Calculated properties

When the aqueous reaction of water with the GeO model cluster Ge(OH)-OGeOH that breaks the Ge–O bond (3 further explicit waters, in pure water, associative path) is calculated with ωB97M-V/SMD//B3LYP-D4 (remark: this method missed its lab check), the gas-phase electronic energy component of the Gibbs free energy of activation at 25 °C is 55.0 kJ mol⁻¹, the implicit-solvent correction to the activation free energy at 25 °C is -18.8 kJ mol⁻¹, the ZPE contribution to ΔG‡ at 25 °C is -7.5 kJ mol⁻¹, the thermal enthalpy term ΔH‡_therm of the Gibbs energy of activation at 25 °C is -5.7 kJ mol⁻¹ and the ΔG‡ − ΔH‡ at 25 °C (entropic term, −TΔS‡) is 13.2 kJ mol⁻¹.

We ran HSE06 on palladium substituting for titanium (Pd_Ti) in rutile TiO2 (space group P4_2/mnm) (charge -2, spin 1, about D2h symmetry, nucleus: O with 3 Ti at 1.95 to 1.96 Å, 4.55 Å from the atom with the most spin, mean of 2 alike) and found that its ¹⁷O isotropic hyperfine coupling constant is -0.80 MHz, its ¹⁷O anisotropic hfi parameter (A∥ − a)/2 is -0.42 MHz, its electric quadrupole interaction constant eQV_zz/h of O-17 is 1.49 MHz, its EFG asymmetry parameter η is 0.50 and its net spin within the atom's Voronoi cell is 0.004 electrons.

We ran collision-limit rate theory on CCSD(T)//ωB97X-D3(BJ) on the gas-phase proton-transfer reaction TiH2Cl2 + H2 → TiH3Cl + HCl (remark: the same calculation in ωB97M-V missed its lab check on rates; no saddle was found, and the real rate may be far lower) and found that its common logarithm of an upper bound on the second-order rate coefficient in cm³ molecule⁻¹ s⁻¹ at 100 °C in the infinite-pressure limit is -36.8, its common logarithm of an upper bound on the second-order rate coefficient in cm³ molecule⁻¹ s⁻¹ at 200 °C in the infinite-pressure limit is -30.8, its common logarithm of an upper bound on the second-order rate coefficient in cm³ molecule⁻¹ s⁻¹ at 300 °C in the infinite-pressure limit is -26.8 and its common logarithm of an upper bound on the second-order rate coefficient in cm³ molecule⁻¹ s⁻¹ at 400 °C in the infinite-pressure limit is -24.0.

We ran r2SCAN on an O atom (bonded to 2 Ga and 1 Zn; 2.91 Å from the defect) at an O vacancy with one H 3.9 Å away (charge -1; as H on metal; the missing O was bonded to 2 Ga and 2 Zn; the metals nearest to the vacant site are Ga at 1.4 Å, Ga at 1.7 Å, Ga at 2.1 Å, Ga at 3.0 Å and Ga at 3.6 Å) in amorphous Ga-Zn-O with Ga:Zn = 5:1 (remark: not checked against measurements; a learned potential made the glass; metals trap two of the electrons; without the cell's charged background, about 0.2 eV higher per unit of positive charge; with the core hole its sign may differ) and found that its initial-state O 1s core-level binding energy shift relative to the O average in the defect-free film is 0.08 eV and its O 1s binding energy shift in the initial-state approximation, relative to the same atom without the defect is -0.10 eV.

When sphalerite-structure AlN:(In,Gd) with 8.33 at.% In and 8.33 at.% Gd relative to all cations (stress-free, one quasi-random Al40In4Gd4N48 cell) is calculated with r²SCAN+rVV10 (remark: not checked against measurements), the a is 4.492 angstrom.

When an O atom (bonded to 3 Ga; 2.77 Å from the defect) at an O vacancy holding one H (charge -1; as H on metal; the missing O was bonded to 3 Ga; nearest metals Ga at 1.6 Å, Ga at 1.9 Å, Ga at 2.1 Å, Ga at 3.2 Å and Ga at 3.4 Å) in amorphous Ga2O3 is calculated with r2SCAN (remark: such values missed their lab check; a learned potential made the glass; metals trap two of the electrons), the electric quadrupole coupling constant C_Q of the O-17 nucleus is 6.29 MHz and the EFG asymmetry parameter η is 0.29.

We ran r²SCAN on r²SCAN+rVV10 geometries on a surface Ga atom (bonded to 3 N, and to C of the adsorbate; 1.7 Å below the adsorbate-free surface's top heavy atom) beside reacted CO (turned into CH2NO (with NH2 from the slab, on Ga)) on GaN(10-10), with one NH2 on each top Ga and one H on each top N (coverage 1.01 per nm²) (remark: other products may be lower) and found that its Bader charge on Ga in the ground state is 1.50 e and its q_Bader(Ga) with the core hole (hole charge included) is 1.78 e.

We ran LAK ΔSCF on r²SCAN geometries on an O atom (neighbours Ga at 1.84 Å (which has 4 O), Ga at 1.97 Å (5 O), Zn at 2.03 Å (5 O), In at 2.64 Å (5 O); 2.25 Å from the defect) at an O vacancy (charge +2; the missing O was bonded to 1 In and 2 Ga; nearest metals Ga at 2.0 Å, In at 2.6 Å, Zn at 2.8 Å, Ga at 2.8 Å and Ga at 3.2 Å) in low-density amorphous InGaZnO4 (5.24 g/cm³) (remark: not checked against measurements; a learned potential made the glass; includes a lasting rearrangement of the glass; without the cell's charged background, about 0.2 eV higher per unit of positive charge) and found that its O 1s core-level shift (CLS) from the mean O binding energy in the pristine film is -0.14 eV.

We ran rev-vdW-DF2 on the reaction IrCl(CO)3* → IrCl(CO)2* + CO* on Ir(111) precovered with 5.8 NH per nm² (1.03 nm² cell) (remark: this method missed its lab check on clean surfaces' barriers; a bond is so stretched that an adsorbate may be little more than its pieces; the layer rearranges into a higher form than its reference, and a lower one may exist) and found that its activation energy (E_a) relative to the adsorbed reactant state is 0.32 eV.

When a C atom (in C7H11HfN; bonded to 3 H and N; one of 2 alike) of the adsorbed product of the step O-H* + O-Hf(C5H5)(NMe2)2* → (O)2Hf(C5H5)(NMe2)* + HNMe2 (earlier: HfCp(NMe2)3 binds at O-H and loses NMe2 as HNMe2) on (0001)-oriented hexagonal La2O3 with a hydroxylated surface carrying 10.0 OH sites per nm² (coverage 0.83 per nm²) is calculated with r²SCAN ΔSCF on r²SCAN+rVV10 geometries (remark: not checked against measurements; one of several forms of this termination; the surface is metastable, as it has a lower form; the product may have lower forms), the ΔBE_initial(C 1s) vs. C bonded to 3 H and N in HfCp(NMe2)3(g) is -0.13 eV.

We ran r2SCAN on an O atom (bonded to 2 Ga and 1 Zn; 2.82 Å from the defect) at interstitial H (charge -1; as a hydroxyl; nearest metals Zn at 2.4 Å, Zn at 2.5 Å, Ga at 2.6 Å, Ga at 2.8 Å and Zn at 3.0 Å) in amorphous Ga-Zn-O with Ga:Zn = 1:1 (remark: not checked against measurements; a learned potential made the glass; metals trap two of the electrons; includes a lasting rearrangement of the glass; without the cell's charged background, about 0.2 eV higher per unit of positive charge; with the core hole its sign may differ) and found that its initial-state O 1s core-level binding energy shift relative to the O average in the defect-free film is -0.35 eV and its O 1s binding energy shift in the initial-state approximation, relative to the same atom without the defect is -0.36 eV.

We ran PBEsol on r²SCAN+rVV10 geometries on perovskite CaTiO3:Zn,Ta (1 Zn_Ti + 2 Ta_Ti per 8 f.u.) (lowest arrangement found, stress-free, space group P1, pseudocubic axes a ≤ b ≤ c) (remark: not checked against measurements) and found that its average oxygen Born charge along a is -2.90 e, its average Z*_bb(O) is -2.90 e and its average dynamical effective charge of oxygen in the c direction is -2.85 e.

When the reaction Y-O-H* + TiCl4 → Y-O-TiCl3* + HCl (next cycle's ligand exchange; following O-H* + YCp3 → O-Y(C5H5)2* + CpH and then O-Y(C5H5)2* + H2O → O-Y(C5H5)(OH)* + CpH and then O-Y(C5H5)(OH)* + H2O → O-Y(OH)2* + CpH; the grafted Y is bonded to three O and one OH of the surface) on α-cristobalite SiO2(101) slab with 4.9 single Si–OH groups per square nanometer of surface (1.63 nm² cell) is calculated with rev-vdW-DF2//r²SCAN+rVV10 (remark: not checked against measurements; a surface group had already gained or lost an atom, unlike in the equation; the starting fragment isn't quite the equation's), the binding energy of the reactant to the surface (negative if bound) is -1.78 eV, the energy of reaction ΔE_r (reactants and products both separated) is -0.88 eV, the reaction energy at the best site found, after byproduct desorption and relative to the separated reactants is -1.07 eV, the ΔE_rxn from separated reactants to products still adsorbed on the surface is -1.30 eV and the energy required to desorb the gaseous product is 0.42 eV.

We ran r2SCAN on a Zn atom (bonded to 4 O; to 5 O without the defect; 2.64 Å from the defect) at interstitial H (charge -1; as a hydroxyl; nearest metals Zn at 2.5 Å, Ga at 2.5 Å, Zn at 2.6 Å, Zn at 2.7 Å and Zn at 3.0 Å) in amorphous Ga-Zn oxide (Ga:Zn = 1:2) (remark: not checked against measurements; a learned potential made the glass; metals trap two of the electrons, and in HSE06 such forms are almost never as stable as charge +1; includes a lasting rearrangement of the glass; without the cell's charged background, about 0.2 eV higher per unit of positive charge; with the core hole its sign may differ) and found that its initial-state Zn 1s core-level binding energy shift relative to the Zn average in the defect-free film is 0.17 eV and its Zn 1s binding energy shift in the initial-state approximation, relative to the same atom without the defect is 0.33 eV.

We ran HSE06 on r²SCAN+rVV10 geometries on cation-deficient wurtzite AlN with 2.08% of cation sites vacant to compensate Hf on 6.25% of cation sites ((0001) film at +2% biaxial strain, one quasi-random Al44Hf3N48 cell, uniform polarization reversal through the layered hexagonal structure) and found that its calculated E_g (at the transition state) is 3.98 eV.

When the reaction Si-H + NH3 → Si-NH2 + H2 of one molecule with one Si-H bond in hydrogenated amorphous silicon, with 10% H (modelled as H12Si108) (at one 1.5 Å bond picked as typical, with the attacked Si bonded to H at 1.50, Si at 2.33, Si at 2.35 and Si at 2.48 Å, and the leaving H to 1 Si) is calculated with r²SCAN+rVV10 (remark: not checked against measurements; a learned potential made the glass; other bonds change too; some cells of the glass have a lower form; the molecule is no longer intact at the start), the insertion energy of the intact molecule from the gas phase to a site beside the bond in the empty glass is 0.62 eV.